| Compound | Space group | System | measured | Theory | Remark | Result |
|---|---|---|---|---|---|---|
| NiSi2 (nickel disilicide) | Fm-3m | O(i) defect, lowest-energy site, O coordinated by 2 Si and 1 Ni, relative to gas-phase O2 | - | RPBE on rescaled r2SCAN geometries | not checked against measurements | solution energy without ZPE correction -0.66 eV; ZPE-corrected solution energy (ZPE from r2SCAN) -0.61 eV |
| amorphous oxide with a metal composition of In:Ga:Zn = 2:1:2 | - | In atom (with a share of the trapped electrons; neighbours O at 2.09, 2.16 and 2.19 Å; nearest metal Zn at 2.71 Å; 2.82 Å from the defect) at an O vacancy holding one H (charge -1; as H on metal; the missing O was bonded to 1 Ga and 3 Zn; nearest metals Zn at 1.7 Å, Ga at 2.1 Å, Zn at 2.5 Å, Zn at 2.8 Å and In at 2.8 Å) | - | HSE06 on r2SCAN geometries | such values missed their lab check, which had only other elements; a learned potential made the glass; it may ionize in a larger cell; metals trap two of the electrons, and in HSE06 such forms are almost never as stable as charge +1 | ¹¹⁵In C_Q 299 MHz; η (EFG) 0.03 |
| OH-terminated α-cristobalite SiO2(101) with 4.9 single Si-OH groups per nm² | - | band of the O-H stretch of OH bonded to Si (one mode per cell) at the reacting site before the step Zn-O-H* + HfCl4 → Zn-O-HfCl3* + HCl (earlier: ZnMe2 binds at O-H and loses Me as CH4, then H2O replaces the grafted group's Me with OH, releasing CH4), 1.6 nm² surface cell | - | DFT (PBEsol) | not checked against measurements; rough, from few k-points | IIR per cell (in-plane, x + y) 300 km/mol |
| a shorted capacitor of polar (Pca21) Hf0.5Zr0.5O2 (001) between Mo(110) electrodes | - | 8 cation planes thick, ordered alloy, bcc Mo strained to fit the film, abrupt single-domain model, polarization counted from cubic fluorite, with Sr in place of all the outermost cations and 1 O removed for each outermost cation at its top interface | - | RPBE on r2SCAN+rVV10 geometries | not checked against measurements | shift in the average of the top and bottom electron barriers on switching the polarization from down to up 0.38 eV; energy of the up-polarized state relative to the down-polarized state -0.26 J/m2 |
| amorphous Al2O3 film between (110)-oriented tungsten electrodes | - | W atom (bonded to 1 O at 2.10 Å and 8 W at 2.62 to 3.15 Å; in the electrode's outer plane) in a stack | - | r2SCAN ΔSCF | atoms' shifts narrowly missed their lab check; one small model of the interface; the stack has a lower, rebuilt form | W 4f7/2 CEBE (zero at EF, scale calibrated to one measured line) 30.87 eV; shift in W 4f binding energy from its average over the electrode's interior tungsten atoms -0.24 eV |
| Si (silicon) | - | Sn(Si)-S(Si) pair, charge +1, spin 1/2, about C3v symmetry, nucleus: Si with 4 Si at 2.35 to 2.36 Å, 8.12 Å from the atom with the most spin, mean of 3 alike | - | PBEsol on HSE06 geometries | probably depends on the cell's size | local spin population from Voronoi analysis 0.004 electrons |
| surface reaction CH2CHNCCH2_ads → CH2CNCCH2_ads + H_ads on CoSi2(110), Co/Si termination | - | - | - | harmonic transition-state theory on RPBE//rev-vdW-DF2 | the surface itself rearranges | log10(k1/s⁻¹), forward step, T = 200 °C 6.0; log10(k1/s⁻¹), forward step, T = 300 °C 7.4; log10(k1/s⁻¹), forward step, T = 400 °C 8.4 |
| ferroelectric orthorhombic hafnium oxide | - | Va(O)-Y(Hf) pair, charge +2, spin 1/2, on the O site with 3 Hf at a mean 2.10 Å, about C1 symmetry, nucleus: Hf with 7 O at 2.01 to 2.25 Å, 3.09 Å from the atom with the most spin | - | hybrid DFT (HSE06) | the electron may be partly the host's own | local spin population from Voronoi analysis -0.006 electrons; d-orbital spin population in the atom's PAW sphere -0.006 electrons |
| Ir (iridium) | Fm-3m | Mn_Ir-C_i pair, separated by 3.37 Å, 3 host atoms adjacent to both, 6 Ir around C, 108-site supercell | - | RPBE on rescaled r2SCAN geometries | not checked against measurements | Eb (positive if bound) 0.130 eV |
| a single Cr adatom on bare GaN(10-10) | - | - | - | transition-state theory on PBEsol with r2SCAN+rVV10's prefactor | the same calculation in r2SCAN+rVV10 missed its lab check on barriers; the adatom is metastable, as it's lower once it enters or rearranges the surface; assumes that the spin changes freely along the path; the prefactor is assumed, and may be tenfold off | per-path rate constant for hopping in the lowest-barrier direction at 25 °C 8.6e+06 s⁻¹; per-path rate constant for hopping in the lowest-barrier direction at 100 °C 1.4e+08 s⁻¹; per-path rate constant for hopping in the lowest-barrier direction at 250 °C 3.3e+09 s⁻¹; per-path rate constant for hopping in the lowest-barrier direction at 400 °C 1.9e+10 s⁻¹ |
| fully passivated Ge(100)-2×1 with one SH on each dimer atom along one side of the row and one H on each along the other | - | band of the antisymmetric C-H stretch of CH3 bonded to Si (6 modes per cell) at the reacting site after the step S-H* + SiMe3(NMe2) → S-SiMe3* + HNMe2, 1.3 nm² surface cell | - | r2SCAN+rVV10 | the product may have lower forms | ν̃_harm of the band's lowest-wavenumber component 3093 1/cm; upper end of the band's harmonic frequency range 3115 1/cm |
| MoP (molybdenum phosphide) | P-6m2 | Cl(i) defect, most stable position, Cl coordination: 3 Mo + 6 P | - | DFT (r2SCAN) | - | lowest of the three local vibrational mode energies of Cl (host atoms fixed) 28 meV; second-lowest of the three local vibrational mode energies of Cl (host atoms fixed) 64 meV; highest vibrational mode energy ħω of Cl (host atoms fixed) 64 meV |
| fluorinated wurtzite ZnO(10-10), with 11.9 F per nm² | - | ligand transfer F* + BFCl2 → Cl* + BF2Cl, which hands Cl to a top Zn atom (originally bonded to 4 F and 1 O), 1.34 nm² cell | - | ωB97M-V//r2SCAN+rVV10 | r2SCAN+rVV10 missed its lab check on barriers; a barrierless path may exist; the surface is metastable, as it has a lower form | activation energy Ea, referenced to the adsorbed state 0.06 eV; ΔETS (relative to the separated reactants) -1.02 eV; reverse barrier height referenced to the adsorbed products 1.08 eV; overall energy barrier, desorption included (largest energy rise from any state to any later state) 0.93 eV |
| HfN (hafnium nitride) | Fm-3m | molybdenum atoms randomly occupying hafnium lattice sites, defect-to-lattice-site ratio 12.0:100, corresponding to 24% of the hafnium positions | - | DFT (PBEsol) | - | Fermi-level DOS per atom 0.24 states/(eV atom) |
| outward diffusive transport of hydrogen at the stepped (211)-oriented Rh surface | - | 1.4 H/nm², subsurface (≤ 2.15 Å deep) → surface, most stable site of each, w/o tunneling | - | BEEF-vdW + harmonic transition-state theory on rescaled rev-vdW-DF2 geometries and vibrations | the same calculation in rev-vdW-DF2 missed its lab check | log10 k (k in s⁻¹) at 200 °C 11.6; log10 k (k in s⁻¹) at 300 °C 11.8; log10 k (k in s⁻¹) at 400 °C 12.0 |
| Si4O5N2/Si(001) | - | Si dangling bond (backed by three Si, a centre of the Pb family) with added NH2 near the interface, at a depth of 0.9 Å in the Si from interface 1 | - | HISS | one site in one model; shallow levels aren't counted; a lower structure may be missing | stable defect charge state q from VBM to CBM of Si 0.00 e |
| ZrO2:Ce (Pca2₁, Ce on 6.25% of cation sites) | - | biaxially strained (+2%) (001) film, single Zr30Ce2O64 SQS, coherent polarization reversal by exchange of the polar and nonpolar spacer layers | - | r2SCAN+rVV10 | - | mean anion–cation relative displacement 0.506 angstrom; anion effective charge Z_eff averaged over its displacement -1.87 e |
| a-Ga2O3 | - | Ga atom (bonded to 5 O; 3.57 Å from the defect) at an O vacancy (charge +2; the missing O was bonded to 3 Ga; nearest metals Ga at 1.6 Å, Ga at 2.5 Å, Ga at 2.7 Å, Ga at 3.2 Å and Ga at 3.3 Å) | - | LAK on r2SCAN geometries | such values missed their lab check; a learned potential made the glass | ⁷¹Ga quadrupole coupling C_Q (eQV_zz/h) 24.6 MHz |
| Ga at the Σ19 symmetric tilt grain boundary of bcc Mo with boundary plane (116) and tilt axis [1-10] | - | most stable site, solute coverage of 1 atom per 0.61 nm² | - | DFT (r2SCAN) | - | distance from the Ga solute to the nearest Mo atom 2.59 angstrom; Bader charge of the Ga solute -0.48 e; Voronoi cell volume of the Ga solute 14.5 Å³ |
| AlSb (aluminum antimonide) | F-43m | sheared along [1-10] on (111), cell otherwise free to relax | - | HSE06 on r2SCAN geometries | the same calculation in r2SCAN missed its lab check; a rough estimate, from a coarse k-mesh | ideal shear strength (estimated at the r2SCAN peak strain) 5.44 GPa |
| NH adsorbed on the Al/Cu-terminated (001) surface of η2-CuAl, indexed with b < c < a | - | - | - | optB88-vdW//rev-vdW-DF2 | the same calculation in rev-vdW-DF2 missed its lab check | ΔEf [NH3(g)/H2(g) reference] -0.52 eV |
| a-In2O3 | - | In atom (neighbours O at 2.09, 2.19, 2.21, 2.22 and 2.29 Å; H at 1.87 Å; nearest metal In at 3.02 Å; 1.87 Å from the defect) at an O vacancy with one H 2.6 Å away (charge -1; as H on metal; the missing O was bonded to 4 In; the metals nearest to the vacant site are In at 1.8 Å, In at 2.1 Å, In at 2.3 Å, In at 3.0 Å and In at 3.9 Å) | - | r2SCAN ΔSCF | not checked against measurements; a learned potential made the glass; it may ionize in a larger cell; metals trap two of the electrons, and in HSE06 such forms are almost never as stable as charge +1; without the cell's charged background, about 0.2 eV higher per unit of positive charge | In 3d BE shift vs. mean In BE of the defect-free film -0.25 eV |
| amorphous In-Ga oxide (In:Ga = 2:1) | - | O atom (bonded to 1 In and 2 Ga at 1.89 to 2.14 Å), defect-free, quenched sample 5 | - | HSE06 on r2SCAN geometries | such values missed their lab check; a learned potential made the glass | nuclear quadrupole coupling constant C_Q of ¹⁷O 4.87 MHz |
| amorphous oxide of In and Zn in the atomic ratio 5:1 | - | In atom (bonded to 5 O; 2.81 Å from the defect) at interstitial H (charge -1; as H on metal; nearest metals In at 1.8 Å, Zn at 1.9 Å, In at 2.8 Å, Zn at 2.9 Å and In at 2.9 Å) | - | DFT (r2SCAN) | not checked against measurements; a learned potential made the glass; usually not the lowest form at this charge; without the cell's charged background, about 0.2 eV higher per unit of positive charge; with the core hole its sign may differ | initial-state indium 1s core-electron binding energy minus its mean value in the film without defects -0.28 eV; initial-state In 1s core-level shift (CLS) from the same atom's binding energy in the pristine structure -0.18 eV |
| MoC (molybdenum monocarbide) | P-6m2 | (0001) surface plane, WC-type structure, 16.9 Å thick slab, stepped surface, 5.82 × 5.82 Å cell at 60° | MoC (phase not stated): work function = 3.8 eV | DFT (r2SCAN) | - | work function φ 5.36 eV |
| amorphous oxide with a metal composition of In:Ga:Zn = 3:1:1 | - | O atom (neighbours Ga at 1.89 Å (which has 5 O), Zn at 2.00 Å (4 O), In at 2.09 Å (6 O)), sample 6, generated by quenching, no defect introduced, smeared by 1 eV, energy axis anchored to the peak position measured for ZnO | - | LAK with a full core hole on r2SCAN geometries | such values missed their lab check; a learned potential made the glass | E_onset (O K-edge, σ = 0.25 Mb) 531.62 eV; O K-edge XAS intensity-weighted average energy (IWAE, 528–548 eV) 538.30 eV; energy of the 1st of 3 peaks in the oxygen K-edge X-ray absorption spectrum 533.8 eV; O K-edge photoabsorption peak location (no. 2 of 3) 536.9 eV; energy position of peak 3 of 3 in the O K-edge absorption spectrum 543.8 eV |
| the reaction Ir(CO)* → Ir* + CO* on Si-terminated IrSi(011) (axes b < a < c) precovered with 15.3 Si per nm² | - | 1.57 nm² cell | - | harmonic transition-state theory on r2SCAN+rVV10//rev-vdW-DF2 | the same calculation in rev-vdW-DF2 missed its lab check on clean surfaces' barriers; the surface itself rearranges; the layer rearranges into a lower form than its reference; an adsorbed state may be short-lived; the barrier may be far too high, as the path may not begin at the reactant's lowest pose; the layer is metastable; only an estimate, as no saddle converged | log10(k1/s⁻¹), forward step, T = 200 °C 6.6; log10(k1/s⁻¹), forward step, T = 300 °C 7.7; log10(k1/s⁻¹), forward step, T = 400 °C 8.4 |
| AlN (aluminum nitride) | - | Mo(Al) defect, charge 0, spin 1/2, about Cs symmetry, nucleus: Al with 4 N at 1.88 to 1.89 Å, 3.13 Å from the atom with the most spin, mean of 2 alike | - | r2SCAN on HSE06 geometries | the ground state is unsure; the isotropic part lacks core polarization | ²⁷Al isotropic hyperfine coupling constant 20.0 MHz; b(²⁷Al) = (A∥ − A_iso)/2 1.75 MHz |
| ZnSe (zinc selenide) | - | N(Se)-Cl(Se) pair, net charge 0 e | - | DFT (r2SCAN) | such values missed their lab check, which had only other elements | initial-state Se 3d core-level binding-energy shift relative to the perfect crystal, averaged over 4 atoms 5.2 Å from the defect center -0.15 eV; initial-state ΔBE(Se 3d) vs. defect-free crystal (single atom at r = 6.0 Å from defect center) -0.14 eV |
| Ru(0001), with a quarter layer of O in hcp hollows (2×2) | - | band of the bend of CH bonded to two C and Ru (mixed with the C-C stretch of CH bonded to two C and Ru; the 4th highest in wavenumber of 7 such; 6 modes per cell) at the reacting site after the step RuCp2 → Ru(C5H5)* + C5H5*, 1.0 nm² surface cell | - | r2SCAN+rVV10 | not checked against measurements; the product may have lower forms | per-cell infrared absorption intensity for light polarized normal to the surface 2.7 km/mol |
| amorphous oxide of In and Zn in the atomic ratio 2:1 | - | 14 non-hydroxyl O atoms (those within 4 Å of the defect) at interstitial H (charge +1; as a hydroxyl; nearest metals Zn at 2.4 Å, Zn at 2.5 Å, Zn at 2.5 Å, In at 2.8 Å and Zn at 2.9 Å) | - | DFT (r2SCAN) | not checked against measurements; a learned potential made the glass; without the cell's charged background, about 0.2 eV higher per unit of positive charge | mean O 1s ΔBE (initial state, same atoms, defective minus defect-free) 0.11 eV |
| monoclinic zirconia | - | O(i)-Ti(Zr) pair, charge -1, spin 1/2, about C1 symmetry, nucleus: Zr with 7 O at 2.06 to 2.28 Å, 3.2 Å from the atom with the most spin | - | hybrid DFT (HSE06) | this charge is never the stable one | local spin population from Voronoi analysis -0.007 electrons; net s-electron spin within the atom's projector augmented-wave sphere -0.001 electrons; d-orbital spin population in the atom's PAW sphere -0.005 electrons |